{"formula": "amorphous indium-gallium oxide (1:5 In:Ga)", "case": "Ga atom (bonded to 5 O; 3.92 Å from the defect) at an O vacancy holding one H (charge -1; as H on metal; the missing O was bonded to 1 In and 2 Ga; nearest metals Ga at 1.4 Å, Ga at 1.6 Å, In at 2.4 Å, Ga at 2.8 Å and Ga at 3.4 Å)", "xc": "r²SCAN", "remark": "such values missed their lab check; a learned potential made the glass; metals trap two of the electrons, and in HSE06 such forms are almost never as stable as charge +1; the sign means little, as η is near 1", "quadrupole interaction constant C_Q of the ⁷¹Ga nucleus [MHz]": -10.5, "electric-field-gradient (EFG) asymmetry η": 0.96}
{"formula": "low-density amorphous structure of InGaZnO4 at 5.24 grams per cubic centimetre", "case": "O atom (bonded to 3 Ga; 3.45 Å from the defect) at an O vacancy holding one H (charge -1; as H on metal; the missing O was bonded to 2 In and 1 Zn; nearest metals In at 1.5 Å, In at 1.8 Å, Zn at 2.1 Å, Ga at 3.3 Å and Zn at 3.5 Å)", "xc": "r²SCAN", "remark": "such values missed their lab check; a learned potential made the glass; it may ionize in a larger cell; metals trap two of the electrons, and in HSE06 such forms are almost never as stable as charge +1; the sign means little, as η is near 1", "¹⁷O quadrupolar coupling constant C_Q [MHz]": 3.67, "electric-field-gradient (EFG) asymmetry η": 0.97}
{"formula": "clean Cu(111) surface", "case": "Cl atom (bonded to Al; Cl-Al 2.18 Å) of intact adsorbed Al2Cl6, adsorbate coverage of 1.14 per nm²", "xc": "PBEsol ΔSCF on r²SCAN+rVV10 geometries", "remark": "its lab check passed, but had no case like this; partly dissociated, with a bond stretched by over 18%; at best metastable, as a reacted form is lower", "Cl 2p3/2 core-level binding energy relative to EF (calibrated against one experimental peak) [eV]": 198.42}
{"formula": "Ga single atom + V_Se(top) in free-standing 1H-WSe2 monolayer", "xc": "RPBE on r²SCAN+rVV10 geometries", "remark": "the same calculation in r2SCAN+rVV10 missed its lab check", "most favourable site energy, adatom on the perfect sheet taken as zero [eV]": -0.80}
{"formula": "one S atom on free-standing monolayer 1H-WS2 with two S vacancies, one in each face and as close as they can be", "xc": "rev-vdW-DF2 on r²SCAN+rVV10 geometries", "remark": "barely checked against measurements", "BE at the most stable site (vs. gas-phase atom, positive if bound) [eV]": 5.96, "energy of the most stable site referenced to the pristine-sheet adatom [eV]": -3.98}
{"formula": "the aqueous cleavage of the V-O bond of VO(OH)2-OVO(OH)2 (a cluster model of V2O5) by acid hydrolysis with H3O⁺", "case": "3 further explicit waters, etchant at 1 mol/L, hydrolysis", "xc": "ωB97M-V/C-PCM//B3LYP-D4", "remark": "this method missed its lab check; the metal has fewer neighbors than in many solids, so may react far more easily than its film; the metal may hold too few waters; ωB97M-V's barriers on metals are below measured ones; forms with a further bridge, which can be much lower, were left out", "log10 of the reaction rate per bond in 1/s from the Eyring equation at 25 °C with 1 M etchant": -1.0}
{"formula": "substitutional N on the O site near the interface of Al2O3 on Al0.25Ga0.75N(0001)", "case": "1.7 Å into the amorphous Al2O3 from interface 2, the N face, (000-1), of Al0.25Ga0.75N against Al2O3, at a site bonded to 3 Al, Fermi level at the VBM of Al0.25Ga0.75N, against N2 molecules and O2 molecules", "xc": "r²SCAN", "remark": "one site in one model; the defect moves or rebonds away from this site; not checked against measurements", "formation energy (q = -1) [eV]": 5.94}
{"formula": "aqueous [TaO(C9H6NO)(OH)3]⁻", "case": "distorted octahedral, singlet, ligand bound by 1 phenolic O and 1 ring N; ligand, in any protonation state: 8-hydroxyquinolinate", "xc": "ωB97M-V/SMD//B3LYP-D4 with no outer waters", "IAO-derived charge on the tantalum atom [e]": 1.85, "intrinsic atomic orbital charge on the 8-hydroxyquinolinate ligand [e]": -0.47, "mean IAO charge of the hydroxo ligands [e]": -0.51, "oxo oxygen partial charge from intrinsic atomic orbital analysis [e]": -0.87, "q_IAO(most positive H) [e]": 0.392}